DFT results

At the r2SCAN meta-GGA level, an H atom (neighbours Ga at 1.67 Å (which has 3 O), Zn at 1.69 Å (3 O); nearest O at 2.48 and 2.51 Å; H at 2.27 Å) at an O vacancy holding two H (charge 0; as two H on metals; the missing O was bonded to 3 In and 1 Ga; nearest metals Ga at 1.7 Å, In at 2.1 Å, In at 2.3 Å, In at 2.6 Å and Zn at 3.4 Å) in InGaZnO<sub>4</sub> (amorphous) (remark: such values missed their lab check, which had only other elements; a learned potential made the glass) shows a quadrupole coupling C_Q of ²H of 0.095 MHz and a field-gradient asymmetry η of 0.03.
At the HSE06 on r2SCAN geometries level, an H atom (of a hydroxyl; nearest O at 0.988 and 1.78 Å; its O has In at 2.18 Å (which has 6 O), In at 2.21 Å (5 O), In at 2.24 Å (6 O)) at interstitial H (charge +1; as a hydroxyl; nearest metals In at 2.5 Å, In at 2.6 Å, In at 2.8 Å, In at 2.9 Å and In at 2.9 Å) in amorphous indium gallium oxide with an atomic In:Ga ratio of 3:1 (remark: such values missed their lab check, which had only other elements; a learned potential made the glass) shows a quadrupole coupling C_Q of ²H of 0.229 MHz and a field-gradient asymmetry η of 0.05.
According to r2SCAN meta-GGA, an H atom (neighbours Zn at 1.62 Å (which has 3 O), In at 2.01 Å (5 O); nearest O at 2.65 and 2.70 Å) at an O vacancy holding one H (charge +1; as H on metal; the missing O was bonded to 3 In and 1 Zn; nearest metals In at 1.9 Å, Zn at 2.0 Å, In at 2.5 Å, In at 3.1 Å and Zn at 3.5 Å) in a-In–Ga–Zn–O with cation ratio In:Ga:Zn = 4:2:3 (remark: such values missed their lab check, which had only other elements; a learned potential made the glass) has a quadrupole coupling C_Q of ²H of 0.075 MHz and a field-gradient asymmetry η of 0.14.
At the HSE06 on r2SCAN geometries level, an H atom (of a hydroxyl; nearest O at 0.971 and 2.10 Å; its O has Zn at 2.00 Å (which has 4 O), In at 2.21 Å (5 O), In at 2.27 Å (6 O)) at interstitial H (charge +1; as a hydroxyl; nearest metals Zn at 2.2 Å, Ga at 2.5 Å, In at 2.6 Å, In at 2.9 Å and In at 2.9 Å) in a-In–Ga–Zn–O with cation ratio In:Ga:Zn = 3:1:2 (remark: such values missed their lab check, which had only other elements; a learned potential made the glass) shows a quadrupole coupling C_Q of ²H of 0.280 MHz and a field-gradient asymmetry η of 0.03.
According to HSE06 on r2SCAN geometries, an H atom (of a hydroxyl; nearest O at 1.004 and 1.72 Å; its O has Ga at 1.92 Å (which has 4 O), Zn at 2.09 Å (4 O), Zn at 2.14 Å (4 O)) at interstitial H (charge +1; as a hydroxyl; nearest metals Ga at 2.5 Å, Zn at 2.5 Å, Zn at 2.5 Å, Zn at 2.6 Å and Zn at 2.9 Å) in a-In–Ga–Zn–O with cation ratio In:Ga:Zn = 1:1:4 (remark: such values missed their lab check, which had only other elements; a learned potential made the glass) has a quadrupole coupling C_Q of ²H of 0.187 MHz and a field-gradient asymmetry η of 0.02.
At the r2SCAN meta-GGA level, an H atom (neighbours Zn at 1.68 Å (which has 4 O), In at 1.79 Å (4 O); nearest O at 2.44 and 2.51 Å) at interstitial H (charge -1; as H on metal; nearest metals Zn at 1.7 Å, In at 1.8 Å, Zn at 2.7 Å, Zn at 2.8 Å and Zn at 2.8 Å) in amorphous indium zinc oxide with an atomic In:Zn ratio of 1:1 (remark: such values missed their lab check, which had only other elements; a learned potential made the glass; usually not the lowest form at this charge) shows a quadrupole coupling C_Q of ²H of 0.094 MHz and a field-gradient asymmetry η of 0.08.
According to LAK on r2SCAN geometries, an H atom (neighbours Ga at 1.57 Å (which has 3 O), Ga at 2.18 Å (4 O); nearest O at 2.40 and 2.69 Å) at interstitial H (charge -1; as H on metal; nearest metals Ga at 1.6 Å, Ga at 2.2 Å, Ga at 3.0 Å, Zn at 3.1 Å and Zn at 3.3 Å) in amorphous gallium zinc oxide with an atomic Ga:Zn ratio of 1:1 (remark: such values missed their lab check, which had only other elements; a learned potential made the glass; usually not the lowest form at this charge) has a quadrupole coupling C_Q of ²H of 0.083 MHz and a field-gradient asymmetry η of 0.09.
At the HSE06 on r2SCAN geometries level, an H atom (neighbours Ga at 1.72 Å (which has 3 O), In at 1.83 Å (4 O); nearest O at 2.65 and 2.75 Å) at an O vacancy holding one H (charge -1; as H on metal; the missing O was bonded to 2 In, 1 Ga and 1 Zn; nearest metals Ga at 1.8 Å, In at 1.9 Å, Zn at 2.6 Å, In at 3.0 Å and Ga at 3.6 Å) in a-In–Ga–Zn–O with cation ratio In:Ga:Zn = 1:3:2 (remark: such values missed their lab check, which had only other elements; a learned potential made the glass; it may ionize in a larger cell; metals trap two of the electrons, and in HSE06 such forms are almost never as stable as charge +1) shows a quadrupole coupling C_Q of ²H of 0.068 MHz and a field-gradient asymmetry η of 0.36.
At the r2SCAN meta-GGA level, an H atom (neighbours In at 1.89 Å (which has 4 O), In at 2.06 Å (5 O); nearest O at 2.80 and 2.85 Å) at an O vacancy holding one H (charge +1; as H on metal; the missing O was bonded to 2 In and 1 Zn; nearest metals In at 2.1 Å, In at 2.1 Å, Zn at 2.2 Å, In at 3.2 Å and Zn at 3.2 Å) in a-In–Ga–Zn–O with cation ratio In:Ga:Zn = 5:1:3 (remark: such values missed their lab check, which had only other elements; a learned potential made the glass) shows a quadrupole coupling C_Q of ²H of 0.048 MHz and a field-gradient asymmetry η of 0.26.
According to LAK on r2SCAN geometries, an H atom (neighbours In at 1.93 Å (which has 4 O), In at 2.33 Å (5 O); nearest O at 2.63 and 2.73 Å) at interstitial H (charge -1; as H on metal; nearest metals In at 1.9 Å, In at 2.3 Å, Zn at 2.6 Å, Zn at 2.9 Å and In at 3.2 Å) in amorphous indium zinc oxide with an atomic In:Zn ratio of 5:1 (remark: such values missed their lab check, which had only other elements; a learned potential made the glass; usually not the lowest form at this charge) has a quadrupole coupling C_Q of ²H of 0.028 MHz and a field-gradient asymmetry η of 0.49.
According to LAK on r2SCAN geometries, an H atom (of a hydroxyl; nearest O at 0.973 and 1.97 Å; its O has Ga at 1.92 Å (which has 5 O), Ga at 2.04 Å (5 O)) at interstitial H (charge +1; as a hydroxyl; nearest metals Ga at 2.4 Å, Ga at 2.4 Å, Ga at 2.7 Å, Ga at 2.8 Å and Ga at 3.0 Å) in amorphous indium gallium oxide with an atomic In:Ga ratio of 1:2 (remark: such values missed their lab check, which had only other elements; a learned potential made the glass; includes a lasting rearrangement of the glass) has a quadrupole coupling C_Q of ²H of 0.267 MHz and a field-gradient asymmetry η of 0.06.
At the HSE06 on r2SCAN geometries level, an H atom (of a hydroxyl; nearest O at 0.991 and 1.68 Å; its O has Ga at 1.92 Å (which has 5 O), Ga at 2.04 Å (5 O), In at 2.55 Å (6 O)) at interstitial H (charge -1; as a hydroxyl; nearest metals Ga at 2.4 Å, Ga at 2.5 Å, In at 2.6 Å, Ga at 2.7 Å and In at 2.9 Å) in a-In–Ga–Zn–O with cation ratio In:Ga:Zn = 1:4:1 (remark: such values missed their lab check, which had only other elements; a learned potential made the glass; metals trap two of the electrons, and in HSE06 such forms are almost never as stable as charge +1; includes a lasting rearrangement of the glass) shows a quadrupole coupling C_Q of ²H of 0.208 MHz and a field-gradient asymmetry η of 0.06.
At the r2SCAN meta-GGA level, an H atom (neighbours Ga at 1.64 Å (which has 3 O), In at 2.08 Å (5 O), Zn at 2.25 Å (4 O); nearest O at 2.58 and 2.63 Å) at an O vacancy holding one H (charge +1; as H on metal; the missing O was bonded to 1 In, 1 Ga and 1 Zn; nearest metals Ga at 1.7 Å, Zn at 2.1 Å, In at 2.1 Å, In at 3.6 Å and In at 3.8 Å) in a-In–Ga–Zn–O with cation ratio In:Ga:Zn = 2:1:1 (remark: such values missed their lab check, which had only other elements; a learned potential made the glass) shows a quadrupole coupling C_Q of ²H of 0.070 MHz and a field-gradient asymmetry η of 0.27.
According to LAK on r2SCAN geometries, an H atom (of a hydroxyl; nearest O at 0.985 and 1.95 Å; its O has Zn at 2.08 Å (which has 4 O), In at 2.18 Å (5 O), In at 2.35 Å (6 O)) at interstitial H (charge +1; as a hydroxyl; nearest metals In at 2.5 Å, In at 2.7 Å, Zn at 2.7 Å, In at 2.9 Å and In at 3.1 Å) in a-In–Ga–Zn–O with cation ratio In:Ga:Zn = 10:1:1 (remark: such values missed their lab check, which had only other elements; a learned potential made the glass) has a quadrupole coupling C_Q of ²H of 0.238 MHz and a field-gradient asymmetry η of 0.05.
According to r2SCAN meta-GGA, an H atom (neighbours Ga at 1.74 Å (which has 4 O), Ga at 1.76 Å (4 O); nearest O at 2.35 and 2.40 Å) at interstitial H (charge -1; as H on metal; nearest metals Ga at 1.7 Å, Ga at 1.8 Å, In at 2.7 Å, Zn at 3.0 Å and Ga at 3.3 Å) in a-In–Ga–Zn–O with cation ratio In:Ga:Zn = 2:1:2 (remark: such values missed their lab check, which had only other elements; a learned potential made the glass; usually not the lowest form at this charge) has a quadrupole coupling C_Q of ²H of -0.045 MHz and a field-gradient asymmetry η of 0.84.
At the HSE06 on r2SCAN geometries level, an H atom (of a hydroxyl; nearest O at 0.978 and 1.81 Å; its O has Ga at 1.91 Å (which has 5 O), Ga at 2.08 Å (5 O), In at 2.52 Å (6 O)) at interstitial H (charge +1; as a hydroxyl; nearest metals Ga at 2.4 Å, In at 2.4 Å, Ga at 2.6 Å, Ga at 2.6 Å and In at 2.8 Å) in amorphous In-Ga oxide (In:Ga = 2:1) (remark: such values missed their lab check, which had only other elements; a learned potential made the glass; includes a lasting rearrangement of the glass) shows a quadrupole coupling C_Q of ²H of 0.250 MHz and a field-gradient asymmetry η of 0.10.
At the r2SCAN meta-GGA level, an H atom (neighbours In at 1.73 Å (which has 4 O), Zn at 2.00 Å (4 O); nearest O at 2.34 and 2.64 Å) at an O vacancy holding two H (charge 0; as two H on metals; the missing O was bonded to 3 In and 1 Zn; nearest metals In at 2.1 Å, Zn at 2.3 Å, In at 2.5 Å, In at 2.6 Å and Zn at 3.4 Å) in a-In–Ga–Zn–O with cation ratio In:Ga:Zn = 1:1:2 (remark: such values missed their lab check, which had only other elements; a learned potential made the glass; includes a lasting rearrangement of the glass) shows a quadrupole coupling C_Q of ²H of 0.056 MHz and a field-gradient asymmetry η of 0.27.